DFT results

* CsRbGeSe3 [C2/m]: r2SCAN+rVV10 calculated E_gap 1.9 eV
* KLi6PtO6 [R-3m]: r2SCAN N(EF) with SOC 0.19 per eV per atom, spin-orbit-corrected cohesive energy E_coh 4.02 eV atom⁻¹
* Ra3ThS7 [Imm2]: r2SCAN+rVV10 E_hull 10 meV per atom, cohesive energy of the solid 4.95 eV atom⁻¹, density 5.75 g cm⁻³, formation energy E_f calculated with spin–orbit coupling (SOC) -1.961 eV atom⁻¹
* K3NpZr2Te6 [P-1]: r2SCAN+rVV10 Np 6d PDOS at EF (states/eV/Np atom) 0.45, Np 5f PDOS at EF (states/eV/Np atom) 0.10, Zr 4d PDOS at EF (states/eV/Zr atom) 1.17, Te 5s PDOS at EF (states/eV/Te atom) 0.002, Te 5p PDOS at EF (states/eV/Te atom) 0.059
* In2SnBi [P4mm]: r2SCAN+rVV10 average Bader volume per In atom 25.9 Å³, average Bader volume per Sn atom 28.0 Å³, average Bader volume per Bi atom 30.9 Å³
* Ba3LaBiS6 [R-3c]: r2SCAN+rVV10 splitting of the top two valence bands 0.00 eV
* Ir3Ga7 [Im-3m]: r2SCAN B0 133 GPa
* C2H8Li2N10O3 [P-1]: r2SCAN+rVV10 average Li Bader charge 0.90 e, average C Bader charge 1.57 e, average O Bader charge -1.30 e, average N Bader charge -0.57 e, average H Bader charge 0.58 e